Calculated properties

Q: What does HSE06 with spin-orbit coupling give for BeCu₂SiTe₄ (I4̄2m, no. 121)?
A: The calculated band gap is 0.60 eV.

Q: What does DFT-r2SCAN give for Li2PtSb (F-43m)?
A: The formation energy is -0.73 eV per atom.